Calculated properties

| Compound | Symmetry | System | Method | Remark | Result |
|---|---|---|---|---|---|
| the reaction Ru(Me-amd)2(CO)2* → Ru(CH3NC(CH3)NCH2)(Me-amd)(CO)2* + H* on Ru(10-15) precovered with 5.9 NH per nm² | - | 1.69 nm² cell, Me-amd: N,N'-dimethylacetamidinate | RPBE//rev-vdW-DF2 | the layer rearranges into a higher form than its reference, and a lower one may exist; the search may have missed a lower arrangement of the layer | TS energy vs. gas-phase reactant 1.96 eV; change in transition-state energy from the clean surface, with both energies relative to the gas 2.92 eV |
| ordered Hf₀.₅Zr₀.₅O₂ | Pc | Ta_Hf–Mg_Hf center, polar o-phase, (001) planes stacked Hf/Zr/Hf/Zr, q = -2, spin state S = 1/2, local symmetry ~C1 | r2SCAN on HSE06 geometries | - | spin population summed over all Hf atoms 0.02 electrons; spin population summed over all Mg atoms 0.00 electrons; spin population summed over all O atoms 0.23 electrons; spin population summed over all Ta atoms 0.64 electrons; spin population summed over all Zr atoms 0.12 electrons |
| a shorted capacitor of tetragonal (P4mm) BaTiO3 (001) between Pt(001) electrodes | - | 17 cation planes thick, ending in BaO, fcc Pt strained to fit the film, abrupt single-domain model, with Pb in place of all the outermost cations at its top interface, polarized away from the top interface | HSE06 band edges on the r2SCAN+rVV10 line-up | this method missed its lab check | φBn at the interface where P points from the electrode into the film 1.21 eV; n-type SBH (polarization into the interface) 1.53 eV; Schottky barrier for holes ΦBp (P away from the contact) 2.13 eV; p-type SBH (polarization into the interface) 1.81 eV |
| gaseous Si(OEt)3 | - | name: triethoxosilicon | binary-encounter-Bethe (BEB) theory on G0W0 levels//ωB97X-D3(BJ) | this method missed its lab check | peak total electron-impact ionisation cross-section 25.8 Å² |
| aq. reaction producing H₂O + Al(OH)₂(OPH₂)(H₂O) from H₂O₂ + Al(OH)₂(PH₂)(H₂O) | - | 1 M undissociated species in pure water, implicit solvent only | DLPNO-CCSD(T)/CBS//B3LYP-D4 plus ωB97M-V/SMD solvation | checked against only a few measurements | G(products) − G(reactants) at 25 °C -419.1 kJ/mol |
| monoclinic zirconia | P2₁/c | Y_Zr–Cl_O center, charge +1, spin 1/2, on the O site with 3 Zr at a mean 2.09 Å, about C1 symmetry, nucleus: Cl with 2 O at 2.37 to 2.70 Å, 3 Zr at 2.47 to 3.03 Å and 1 Y at 2.74 Å, part of the defect, 2.37 Å from the atom with the most spin | PBEsol on HSE06 geometries | this charge is never the stable one; the sign means little, as η is near 1 | CQ(³⁵Cl) -21.8 MHz |
| amorphous In-Zn-O with In:Zn = 2:1 | - | In atom (bonded to 6 O; to 4 O without the defect; 3.95 Å from the defect) at an O vacancy (charge 0; the missing O was bonded to 3 In; nearest metals In at 1.7 Å, In at 2.1 Å, In at 3.4 Å, In at 3.6 Å and In at 3.8 Å) | DFT-r2SCAN | not checked against measurements; a learned potential made the glass; it may ionize in a larger cell; with the core hole its sign may differ | initial-state In 1s core-level binding energy shift relative to the In average in the defect-free film -0.12 eV; initial-state ΔBE(In 1s) vs. the same atom without the defect -0.28 eV |
| amorphous Ga-Zn-O with Ga:Zn = 5:1 | - | O atom (neighbours Ga at 1.82 Å (which has 4 O), Ga at 1.87 Å (4 O), Zn at 2.26 Å (5 O)), defect-free, quenched sample 4, rearranged to a lower-energy structure, broadened by 1 eV, energy axis aligned to the experimental ZnO peak | r2SCAN with a full core hole | such values missed their lab check; a learned potential made the glass | leading-edge position of the O K-edge XAS at σ_abs = 0.25 Mb 532.30 eV; normalized first moment of the O K-edge XAS spectrum over 528–548 eV 538.40 eV; energy position of peak 1 of 3 in the O K-edge X-ray absorption near-edge structure 534.6 eV; energy position of oxygen K-edge XANES peak 2 of 3 537.4 eV; hν at O K-edge XAS peak 3 of 3 546.3 eV |
| Si–Ge scission in SiGe by F⁻(aq) with NH₄⁺(aq) (cluster model: Si(GeH₃)₂(OH)-GeH₃) | - | 1 M pre-complexed etchant, +3 explicit H2O, associative route | r2SCAN-D4/SMD//B3LYP-D4 | this method missed its lab check; ωB97M-V's barriers for Ge and SiGe are far above those from measured etch rates | ΔG‡(25 °C, largest rise from reactants or any earlier minimum) 47.8 kJ/mol; log10 of the Eyring rate constant per bond (s⁻¹) at 25 °C and 1 M preassociated etchant 4.4 |
| hydroxylated anatase TiO2(001), with 4.7 terminal OH per nm² | - | Mo atom (bonded to O and 4 Cl, and to O of the surface) of intact adsorbed MoOCl4, coverage 0.78 per nm² | HSE06 ΔSCF on r2SCAN+rVV10 geometries | not checked against measurements; the real surface's full reconstruction is left out; less sure, as electrons probably drifted into a level that the hole pulls down; less sure for a transition metal in a compound | Mo 3d5/2 core-level shift relative to Mo bonded to O and 4 Cl in gas-phase MoOCl₄ -1.24 eV |
| bixbyite indium oxide | - | Zr_In–Zn_In center, charge +1, spin 1/2, on the In site with 6 O at a mean 2.19 Å and the In site with 6 O at a mean 2.19 Å, about C1 symmetry, nucleus: O with 1 Zn at 2.05 Å and 3 In at 2.19 to 2.24 Å, 2.86 Å from the atom with the most spin | DD-PBE0 on HSE06 geometries | - | isotropic part of the ¹⁷O hyperfine tensor -3.87 MHz; ¹⁷O anisotropic HFCC A_aniso (A∥ = A_iso + 2A_aniso) -7.59 MHz; ¹⁷O NQCC -1.34 MHz; site spin magnetisation (Voronoi-cell integration) 0.042 electrons |
| interstitial H near the interface of SiO2 on relaxed Si0.25Ge0.75(001) | - | on the a-SiO₂ side, 1.5 Å from interface 2, bonds: 1 O at charge +1, 1 Si at charge -1 | HISS | one site in one model; the H stays a proton, with its electrons on the stack's own atoms; the same calculation in HSE06 missed its lab check | E(+1/0) − EV, with EV of Si₀.₂₅Ge₀.₇₅ 0.50 eV |
| MoP | P-6m2 | free-standing 0.65 nm thick (11-20) film, 4 atomic layers, with 5.6 N atoms/nm² adsorbed in an ordered layer on the top face | DFT-r2SCAN | magnetic here, unlike the bulk, perhaps spuriously; functionals differ widely on its moments | highest atom-resolved magnetic moment 1.38 μB; minimum local magnetic moment (negative if antiparallel to the largest) -0.03 μB; sum of local magnetic moments per 9-atom cell 2.06 μB |
| V_N near the interface of coherently strained Al₀.₅Ga₀.₅N on GaN(0001) | - | GaN (000-1) N-face against Al₀.₅Ga₀.₅N, interface 2, 3.6 Å into GaN, site bonded to 4 Ga | DFT-HSE06 | one site in one model; this method missed its lab check | E(+1/0) − EV, with EV of Al₀.₅Ga₀.₅N 3.38 eV; (+1/0) charge transition level below the CBM of Al₀.₅Ga₀.₅N 0.77 eV; E(0/-1) − EV, with EV of GaN 3.17 eV; (0/-1) charge transition level below the CBM of GaN 0.04 eV; E(0/-1) − EV, with EV of Al₀.₅Ga₀.₅N 3.45 eV; (0/-1) charge transition level below the CBM of Al₀.₅Ga₀.₅N 0.70 eV |
| the reaction CH3OH* → CH3* + OH* on Mo(110) precovered with 5.3 Cl per nm² | - | 1.12 nm² cell | harmonic transition-state theory on r2SCAN+rVV10//rev-vdW-DF2 | the same calculation in rev-vdW-DF2 missed its lab check on clean surfaces' barriers; a structure isn't fully relaxed; a lower path, on which other bonds change too, may exist | log10(k1/s⁻¹), forward step, T = 200 °C 1.8; log10(k1/s⁻¹), forward step, T = 300 °C 3.9; log10(k1/s⁻¹), forward step, T = 400 °C 5.4; base-10 logarithm of the reaction probability per incident gas molecule at 300 °C, if not blocked by the layer -6.5 |
| hydrolysis of the Si–O bond in the SiO₂ cluster model Si(OSiH₃)(OH)₂-OH by H2O in aqueous solution | - | in neat water with 3 additional explicit waters, associative route | ωB97M-V/SMD//B3LYP-D4 | this method missed its lab check | gas-phase ΔEel part of the activation Gibbs energy at 25 °C 5.3 kJ/mol; continuum solvation contribution to the Gibbs energy of activation at 25 °C 10.2 kJ/mol; vibrational zero-point term in the activation Gibbs energy at T = 25 °C 17.0 kJ/mol; thermal enthalpy correction to ΔG‡ (excluding ZPE) at 25 °C -6.8 kJ/mol; −TΔ‡S (25 °C) 59.2 kJ/mol |